Computed values

r²SCAN gives Rh3 Sn5 Y2 (Cmc21, #36) a NN Rh–Sn separation of 2.61 Å, a NN Y–Rh separation of 2.84 Å and a NN Y–Sn separation of 3.13 Å.
r²SCAN predicts that F8 Na2 Np1 (I4/mmm, #139) has a NN Np–F separation of 2.11 Å and a NN Na–F separation of 2.39 Å.
r²SCAN predicts that Cu2 F8 Pb1 Rb1 (I-4, #82) has a NN Cu–F separation of 1.78 Å, a NN Pb–F separation of 2.44 Å and a NN Rb–F separation of 2.88 Å.
r²SCAN predicts that Hf1 Mo1 Pd1 Zr1 (P4mm, #99) has a NN Hf–Mo separation of 2.84 Å, a NN Zr–Mo separation of 2.84 Å and a NN Hf–Pd separation of 2.89 Å.
r²SCAN gives Np1 O6 Pb1 Zr1 (P-31c, #163) a NN Np–O separation of 2.07 Å, a NN Zr–O separation of 2.11 Å and a NN Pb–O separation of 2.58 Å.
r2SCAN+rVV10 predicts that Cs4Y3NpSe8 (R-3m) has a NN Y–Se separation of 2.89 Å, a NN Np–Se separation of 2.95 Å and a NN Cs–Se separation of 3.54 Å.
r²SCAN predicts that Au3 O1 Rb6 (R-3, #148) has a NN Rb–O separation of 2.76 Å and a NN Rb–Au separation of 3.41 Å.
r2SCAN+rVV10 gives S8 Sr2 U3 (C2/m, #12) a NN U–S separation of 2.65 Å and a NN Sr–S separation of 2.96 Å.
r²SCAN predicts that Ca1 La1 Y2 (R-3m, #166) has a NN La–Y separation of 3.64 Å and a nearest-neighbour Ca–Ca distance of 3.70 Å.
r²SCAN predicts that Pt3 Sn4 (R-3m, #166) has a NN Pt–Sn separation of 2.66 Å and a nearest-neighbour Pt–Pt distance of 2.75 Å.
r2SCAN+rVV10 gives C9H14N4O (P-1, #2) a NN H–N separation of 1.02 Å, a NN C–H separation of 1.09 Å, a NN C–N separation of 1.30 Å and a NN C–O separation of 1.34 Å.
r²SCAN gives B1 Ga1 Li2 S4 (I-4, #82) a NN B–S separation of 1.94 Å, a NN Ga–S separation of 2.28 Å and a NN Li–S separation of 2.38 Å.
r²SCAN gives La3Ni8Ag (R3m) a nearest-neighbour Ni–Ni distance of 2.50 Å, a NN La–Ni separation of 2.84 Å and a NN Ni–Ag separation of 2.88 Å.
r2SCAN+rVV10 gives As2 O6 U1 (C2/m, #12) a NN As–O separation of 1.76 Å and a NN U–O separation of 1.79 Å.
r²SCAN predicts that Ir1 Rh5 Sc2 (Pbam, #55) has a NN Rh–Ir separation of 2.73 Å and a NN Sc–Rh separation of 2.74 Å.
r²SCAN predicts that Ni5Al2Si (Pbam) has a NN Ni–Si separation of 2.30 Å and a NN Ni–Al separation of 2.42 Å.
r²SCAN predicts that As1 Sc1 Y1 (I4/mmm, #139) has a NN Sc–As separation of 2.90 Å and a NN Y–As separation of 3.02 Å.
r²SCAN gives K4 N8 Np1 Pa3 (R-3m, #166) a NN Np–N separation of 2.29 Å, a NN Pa–N separation of 2.31 Å and a NN K–N separation of 2.99 Å.
r²SCAN predicts that Au1 Ca3 Sr1 (P21/m, #11) has a NN Ca–Au separation of 2.96 Å and a NN Sr–Au separation of 3.32 Å.
r²SCAN gives Cu3 F8 Rh1 (C222, #21) a NN Cu–F separation of 1.91 Å and a NN Rh–F separation of 1.97 Å.
r²SCAN predicts that Al2 C1 V3 (P4132, #213) has a NN V–C separation of 2.07 Å and a nearest-neighbour Al–Al distance of 2.47 Å.
r²SCAN gives Fe1 Se5 Th2 (C2/c, #15) a NN Fe–Se separation of 2.63 Å and a NN Th–Se separation of 2.89 Å.
r²SCAN gives CaGa2As2 (P63/mmc) a nearest-neighbour Ga–Ga distance of 2.45 Å, a NN Ga–As separation of 2.52 Å and a NN Ca–As separation of 3.00 Å.
r2SCAN+rVV10 predicts that Fr1 I6 K5 (C2/m, #12) has a NN K–I separation of 3.40 Å and a NN Fr–I separation of 3.77 Å.